A free-standing 0.95 nm thick (100) film of Rh (space group Fm-3m) (5 atomic layers, 300 K, current along [001]) was studied in PBEsol + non-self-consistent spin-orbit coupling on rescaled r²SCAN geometries (remark: not checked against measurements), where its ballistic conductance per unit width for a Fermi level shift of -0.2 eV equals 23.3 G₀/nm, its ballistic conductance per unit width for a Fermi level shift of -0.1 eV equals 22.6 G₀/nm, its ballistic conductance per unit width for a Fermi level shift of +0.1 eV equals 22.3 G₀/nm and its ballistic conductance per unit width for a Fermi level shift of +0.2 eV equals 21.9 G₀/nm.

the proton dissociation step [Ni(OH)(H2O)5]^2+ <=> [Ni(OH)2(H2O)4]^+ + H^+ in water was studied in r²SCAN-D4/SMD//B3LYP-D4 with 12 explicit outer waters (remark: the same calculation in ωB97M-V/SMD missed its lab check; the method's mean absolute error on like measurements is 2.6 log units; a ligand is largely a radical, so the oxidation state is only formal), where its negative base-10 logarithm of the acid dissociation constant at 25 °C equals -4.1.

A Ti_Ga center in wurtzite GaN (space group P63mc) (defect charge +1, concentration 1e20 cm⁻³, carrier-phonon scattering not included) was studied in HSE06 (partly with r²SCAN force constants) + T-matrix and Boltzmann transport (remark: the same calculation in r2SCAN missed its lab check on dopants that give free carriers; the defect's scattering is probably a little low; from a small supercell, whose images affect the defect strongly), where its ⟨τph-def⁻¹⟩ at 1 THz (IFC perturbation only) equals 0.022 ns⁻¹, its ⟨τph-def⁻¹⟩ at 1.5 THz (IFC perturbation only) equals 0.11 ns⁻¹, its ⟨τph-def⁻¹⟩ at 2 THz (IFC perturbation only) equals 0.32 ns⁻¹, its ⟨τph-def⁻¹⟩ at 3 THz (IFC perturbation only) equals 1.4 ns⁻¹, its ⟨τph-def⁻¹⟩ at 4 THz (IFC perturbation only) equals 3.5 ns⁻¹ and its ⟨τph-def⁻¹⟩ at 6 THz (IFC perturbation only) equals 12 ns⁻¹.

an isolated pair of neutral Zr and Re atoms (lowest electronic state found, relative to the separate atoms) was studied in scalar-relativistic PBE0 (remark: not checked against measurements), where its interaction potential at an internuclear distance of 0.8 Å equals 612.1 eV, its interaction potential at an internuclear distance of 0.9 Å equals 365.0 eV and its interaction potential at an internuclear distance of 1 Å equals 218.5 eV.

Within DFT (r2SCAN), a Sr_Hf center in baddeleyite-type HfO2 (total magnetic moment 2 μB for q = +2 and 1 μB for q = +1, metastable configuration at q = +1) (remark: one charge would lose its carrier to a band; the host also self-traps holes; such energies were too low in their lab check) is found to have a vertical excitation energy from the VBM to the defect level, initial charge state +2 of 0.90 eV.

the electron-induced dipolar dissociation of gaseous WO2Cl2 into O⁻ and WOCl2⁺ was studied in PBE0-D3(BJ)//ωB97X-D3(BJ) (remark: not checked against measurements), where its reaction threshold energy from thermochemistry at 0 K equals 14.24 eV.

Within ωB97M-V//ωB97X-D3(BJ), the gas-phase ion-pair formation e⁻ + HNiPr2 → NHiPr⁺ (rearranged) + iPr⁻ + e⁻ (parent molecule: diisopropylamine) (remark: not checked against measurements) is found to have a reaction threshold energy from thermochemistry at 0 K of 8.47 eV.

Within r²SCAN+rVV10, HBr on α-cristobalite SiO2(101) with 2.4 trimethylsiloxy and 2.4 OH groups per nm² (molecular adsorption, coverage 0.61 nm⁻²) (remark: not checked against measurements; one of several forms of this termination) is found to have an adsorption energy E_ads (negative = exothermic) of -0.45 eV.